Calculations on Li6BaCa3P2N8 in P-3m1 with DFT-HSE06 yield a theoretical smallest direct gap of 2.78 eV and a bandgap calculated with spin–orbit coupling (SOC) of 2.21 eV.